DFT results

## Hf₆C₃N₂O (#12), (100) surface plane, 20.5 Å thick layer
HSE06 results
remark: doubtful: it includes the strain energy of another functional's geometry
surface energy γ: 2.04 J m-2

## CdSbSe₂I (#12), (100) surface plane, 13.5 Å thick layer
PET-OMAD-S (machine-learned potential) results
surface energy γ: 0.23 J m-2

## TiNi₅ (#65), (010) surface plane, 10.5 Å thick layer
LDA results
remark: doubtful: it includes the strain energy of another functional's geometry
surface energy γ: 2.98 J m-2

## TlBr (#194), (10-10) surface plane, 11.6 Å thick layer
HSE06 results
surface energy γ: 0.09 J m-2

## Ba₃Se₂Po (#164), (11-20) surface plane, 9.5 Å thick layer
optB88-vdW results
remark: doubtful: it includes the strain energy of another functional's geometry
surface energy γ: 0.67 J m-2

## Mg₂TiAu₃ (#123), (101) surface plane, 12.1 Å thick layer
r2SCAN+D3(BJ)-ATM results
remark: doubtful: it includes the strain energy of another functional's geometry
surface energy γ: 1.49 J m-2

## BaZnSn (#194), (11-20) surface plane, 7.0 Å thick layer
MACE-MPA-0 (machine-learned potential) results
surface energy γ: 0.61 J m-2

## Sr3Al2Ge4 (C2/m), (110) surface, 7.9 Å film
r²SCAN results
surface energy γ: 0.80 J m-2

## Ni₂AlP (#14), (001) surface plane, 7.8 Å thick layer
r²SCAN results
surface energy γ: 2.04 J m-2

## Ga2AsBi (I-42d), (110) surface, 10.6 Å film
r²SCAN results
surface energy γ: 0.53 J m-2

## Au₄Cu₂Zn₃ (#12), (001) surface plane, 17.7 Å thick layer
BEEF-vdW results
remark: doubtful: it includes the strain energy of another functional's geometry
surface energy γ: 0.75 J m-2

## CdZn₂Te₃ (#36), (100) surface plane, 13.1 Å thick layer
PBEsol results
surface energy γ: 0.27 J m-2

## Y₅PtAu₄ (#123), (110) surface plane, 10.0 Å thick layer
vdW-DF3-opt2 results
remark: doubtful: it includes the strain energy of another functional's geometry
surface energy γ: 1.18 J m-2

## Cs₂AgRhF₆ (#225), (110) surface plane, 6.2 Å thick layer
HSE06 results
surface energy γ: 0.33 J m-2

## LaCu₂F₆ (#12), (010) surface plane, 4.1 Å thick layer
HISS results
remark: doubtful: it includes the strain energy of another functional's geometry
surface energy γ: 0.33 J m-2

## Cs₂NiPo₂ (#71), (010) surface plane, 4.2 Å thick layer
PBEsol results
surface energy γ: 0.36 J m-2

## Sc3NiAl5 (P-62m), (10-10) surface, 5.8 Å film
SG4 results
remark: doubtful: it includes the strain energy of another functional's geometry
surface energy γ: 1.73 J m-2

## RbAu₂PSe₄ (#23), (010) surface plane, 4.0 Å thick layer
GAM results
remark: doubtful: it includes the strain energy of another functional's geometry
surface energy γ: 0.09 J m-2

## Zr4CuGa (P4/mcc), (101) surface, 6.1 Å film
r²SCAN results
surface energy γ: 1.76 J m-2

## ZrTaC₂ (#129), (001) surface plane, 9.1 Å thick layer
HISS results
remark: doubtful: it includes the strain energy of another functional's geometry
surface energy γ: 1.74 J m-2

## YPd₂Sb (#194), (11-20) surface plane, 11.3 Å thick layer
r²SCAN results
surface energy γ: 1.17 J m-2

## InSnBi (#216), (110) surface plane, 5.2 Å thick layer
r²SCAN results
surface energy γ: 0.23 J m-2

## V2CoNi2Si4 (I4mm), (100) surface, 3.8 Å film
r²SCAN results
surface energy γ: 1.66 J m-2

## CrSbSe (#198), (001) surface plane, 6.3 Å thick layer
r²SCAN results
surface energy γ: 0.61 J m-2

## AlB₃N₄ (#160), (11-20) surface plane, 5.4 Å thick layer
HSE12 results
remark: doubtful: it includes the strain energy of another functional's geometry
surface energy γ: 0.43 J m-2

## HfTa₃Si₂ (#42), (110) surface plane, 6.6 Å thick layer
r²SCAN results
surface energy γ: 2.60 J m-2

## YSeO₃F (#11), (010) surface plane, 10.5 Å thick layer
rev-vdW-DF2 results
remark: doubtful: it includes the strain energy of another functional's geometry
surface energy γ: 0.54 J m-2

## Rh₂Ga₂Ge (#164), (10-10) surface plane, 7.2 Å thick layer
N12 results
remark: doubtful: it includes the strain energy of another functional's geometry
surface energy γ: 1.53 J m-2

## NaFeO₆I (#149), (11-20) surface plane, 7.5 Å thick layer
PBEsol results
surface energy γ: 1.01 J m-2

## BaY4In5 (P4/mmm), (101) surface, 11.1 Å film
HSE06 results
remark: doubtful: it includes the strain energy of another functional's geometry
surface energy γ: 1.02 J m-2

## La₂GaAl₅ (#38), (010) surface plane, 13.2 Å thick layer
PBEsol results
surface energy γ: 1.26 J m-2

## CaMn₂Bi₂ (#11), (010) surface plane, 6.1 Å thick layer
LDA results
remark: not the ground state; doubtful: it includes the strain energy of another functional's geometry
surface energy γ: 0.92 J m-2